crystal; symmetry; system; method; remark; axial ⁹¹Zr hyperfine coupling b (A∥ = a + 2b) [MHz]
monoclinic zirconium oxide; P21/c, monoclinic; Y-Cl pair (Y_Zr–Cl_O), charge -1, spin 1/2, on the O site with 3 Zr at a mean 2.09 Å, about C1 symmetry, nucleus: Zr with 7 O at 2.06 to 2.29 Å, 5.56 Å from the atom with the most spin; HSE; "hardly checked against measurements for such a metal; the orbital term is left out, and may be large; the isotropic part lacks core polarization"; 0.31